Simulation summary

With HSE06 ΔSCF on r²SCAN geometries, we obtain for the complex formed by a phosphorus-on-carbon substitution and a vanadium-on-silicon substitution in 4H-SiC (4H polytype, charge +2, on the C site with 4 Si at 1.89 Å and the Si site with 4 C at 1.88 to 1.89 Å, atom: V with 4 C at 1.90 to 2.31 Å, 1 P at 2.34 Å and 3 Si at 2.62 to 2.63 Å, part of the defect) (remark: such values missed their lab check, which had only other elements) a V 2p core-level binding-energy shift relative to vanadium (V) on the Si site at charge +1 of 0.10 eV.